DFT results

[r²SCAN] (10-10) trigonal CrFe2 surface in P-3m1, #164, 13.7 Å thick layer (remark: doubtful): net spin moment = 1.4 μB/atom